Crystal, Symmetry, Theory, Result
Cs3La2PuSe6, C2/m, r2SCAN+rVV10, size of the spin moment per plutonium atom with spin-orbit interaction included 4.67 μ_B; total spin magnetization with SOC 4.86 μB per formula unit
tetragonal Ti2MnAu, No. 123, r2SCAN, size of the spin moment per titanium atom with spin-orbit interaction included 0.87 μ_B; size of the spin moment per manganese atom with spin-orbit interaction included 3.40 μ_B